Simulation summary

Within r²SCAN, kesterite-type Cu2CdSnS4 is found to have a mass density of 4.77 g/cm^3, an energy relative to competing phases of 10 meV atom⁻¹ and a crystal binding energy relative to isolated atoms of 3.50 eV per atom. In the lab, Cu2CdSnS4 (stannite, I-42m) shows a density of 4.778 g/cm³ (300 K, X-ray).
the Ag-Ga compound Ag13Ga2 in P-1 was studied in r²SCAN, where its mass density equals 9.99 g/cm^3, its energy relative to competing phases equals 11 meV atom⁻¹, its crystal binding energy relative to isolated atoms equals 2.86 eV per atom and its DOS at the Fermi level equals 0.26 per eV per atom.
Within r2SCAN+rVV10, half-Heusler ZrNiBi is found to have a mass density of 9.93 g/cm^3, an energy relative to competing phases of 80 meV atom⁻¹, a crystal binding energy relative to isolated atoms of 4.87 eV per atom and a DOS at the Fermi level of 0.64 per eV per atom.
Within r²SCAN, the Zr-V-Fe-Co compound Zr2V2FeCo in C2/m is found to have a mass density of 7.23 g/cm^3, an energy relative to competing phases of 42 meV atom⁻¹, a crystal binding energy relative to isolated atoms of 5.14 eV per atom and a DOS at the Fermi level of 0.60 per eV per atom.
Mo2Ir2PtB5 (molybdenum iridium platinum boride) in Imm2 was studied in r²SCAN, where its mass density equals 12.77 g/cm^3, its energy relative to competing phases equals 17 meV atom⁻¹, its crystal binding energy relative to isolated atoms equals 6.59 eV per atom and its DOS at the Fermi level equals 0.41 per eV per atom.
Within r2SCAN+rVV10, the La-Ni-Pt compound LaNi4Pt in Cmmm is found to have a mass density of 10.71 g/cm^3, an energy relative to competing phases of -24 meV atom⁻¹, a crystal binding energy relative to isolated atoms of 5.44 eV per atom and a DOS at the Fermi level of 0.67 per eV per atom.
Within r²SCAN, the Tc-Ni compound Tc3Ni7 in C2/m is found to have a mass density of 10.02 g/cm^3, an energy relative to competing phases of 119 meV atom⁻¹, a crystal binding energy relative to isolated atoms of 5.06 eV per atom and a DOS at the Fermi level of 1.05 per eV per atom.
Ta11NiSi24 (tantalum nickel silicide) in C2 was studied in r²SCAN, where its mass density equals 8.81 g/cm^3, its energy relative to competing phases equals 60 meV atom⁻¹, its crystal binding energy relative to isolated atoms equals 6.06 eV per atom and its DOS at the Fermi level equals 0.28 per eV per atom.
Hg2CdTe2Se in Imm2 was studied in r2SCAN+rVV10, where its mass density equals 7.20 g/cm^3, its energy relative to competing phases equals 35 meV atom⁻¹ and its crystal binding energy relative to isolated atoms equals 2.07 eV per atom.
Within r²SCAN, Ni9GaB8 in Cmcm is found to have a mass density of 7.46 g/cm^3, an energy relative to competing phases of 26 meV atom⁻¹, a crystal binding energy relative to isolated atoms of 5.48 eV per atom and a DOS at the Fermi level of 0.45 per eV per atom.
Within r2SCAN+U, HfW7Si16O48 in C2 is found to have a mass density of 5.00 g/cm^3 and an energy relative to competing phases of 80 meV atom⁻¹.
CaLaGe2 (calcium lanthanum germanide) in Amm2 was studied in r²SCAN, where its mass density equals 5.21 g/cm^3, its energy relative to competing phases equals 44 meV atom⁻¹, its crystal binding energy relative to isolated atoms equals 4.27 eV per atom and its DOS at the Fermi level equals 0.65 per eV per atom.
Tb3ThC2 (terbium thorium carbide) in R-3m was studied in vdW-DF3-opt2, where its mass density equals 8.87 g/cm^3 and its DOS at the Fermi level equals 1.21 per eV per atom.
the Nd-Mg-Ag compound NdMg2Ag in Fm-3m was studied in r²SCAN, where its mass density equals 5.51 g/cm^3, its energy relative to competing phases equals 124 meV atom⁻¹ and its DOS at the Fermi level equals 0.38 per eV per atom.
Within r²SCAN, 1:2 ordered perovskite Ba3MgTa2O9 is found to have a mass density of 7.61 g/cm^3, an energy relative to competing phases of -69 meV atom⁻¹ and a crystal binding energy relative to isolated atoms of 6.60 eV per atom. Measurements on Ba3MgTa2O9 (P-3m1) find a density of 7.637 g/cm³ (hexagonal perovskite, ceramic, X-ray density).
Ti3SnO8 (titanium tin oxide) in Immm was studied in r²SCAN, where its mass density equals 4.98 g/cm^3, its energy relative to competing phases equals 37 meV atom⁻¹ and its crystal binding energy relative to isolated atoms equals 6.26 eV per atom.
Nb2Mo2C3 (niobium molybdenum carbide) in C2/m was studied in r²SCAN, where its mass density equals 8.10 g/cm^3, its energy relative to competing phases equals 41 meV atom⁻¹, its crystal binding energy relative to isolated atoms equals 7.10 eV per atom and its DOS at the Fermi level equals 0.47 per eV per atom.
Bi4ZnO9 (bismuth zinc oxide) in P2/c was studied in r²SCAN, where its mass density equals 8.60 g/cm^3, its energy relative to competing phases equals 64 meV atom⁻¹ and its crystal binding energy relative to isolated atoms equals 3.67 eV per atom.
Within r²SCAN, HfMoAl6 in P4/mmm is found to have a mass density of 5.73 g/cm^3, an energy relative to competing phases of 18 meV atom⁻¹, a crystal binding energy relative to isolated atoms of 4.57 eV per atom and a DOS at the Fermi level of 0.30 per eV per atom.
Within r²SCAN, CaB4O7 in Pmn21 is found to have a mass density of 3.35 g/cm^3, an energy relative to competing phases of 6 meV atom⁻¹ and a crystal binding energy relative to isolated atoms of 6.69 eV per atom.
shandite-type Rh3Tl2S2 was studied in r2SCAN+rVV10, where its mass density equals 10.06 g/cm^3, its energy relative to competing phases equals -28 meV atom⁻¹, its crystal binding energy relative to isolated atoms equals 4.46 eV per atom and its DOS at the Fermi level equals 0.56 per eV per atom.
Within r2SCAN+rVV10, La6CoO12 in R-3 is found to have a mass density of 6.12 g/cm^3, an energy relative to competing phases of 138 meV atom⁻¹ and a crystal binding energy relative to isolated atoms of 6.45 eV per atom.
Within HSE, InAlO2 in R-3m is found to have a mass density of 6.19 g/cm^3 and an energy relative to competing phases of 89 meV atom⁻¹.
Within GGA-PBEsol, the Ti-Pd compound Ti3Pd5 in P4/mmm is found to have a mass density of 9.33 g/cm^3, an energy relative to competing phases of 12 meV atom⁻¹ and a DOS at the Fermi level of 0.60 per eV per atom.